DFT results

formula & case & theory & remark & result \\
\hline
near-interface V_O–H defect in the o-Hf0.5Zr0.5O2(100)/a-SiO2 stack & within orthorhombic-phase Hf0.5Zr0.5O2 at a distance of 1.8 Å from interface 1 & HISS & one site in one model; a metastable level in HSE06; the same calculation in HSE06 missed its lab check & CTL (+1/0) relative to the o-Hf0.5Zr0.5O2 VBM 5.56 eV; CTL (0/-1) relative to the o-Hf0.5Zr0.5O2 VBM 5.42 eV \\
interstitial hydrogen close to the interface of o-Hf0.5Zr0.5O2(100) with amorphous Al2O3 & distance to interface 1 = 3.5 Å, in a-Al2O3, CN(O) = 1 at q = +1, CN(Al) = 2 at q = -1 & TASK & one site in one model; a metastable level in HSE06; the same calculation in HSE06 missed its lab check & CTL (0/-1) relative to the o-Hf0.5Zr0.5O2 VBM 1.72 eV \\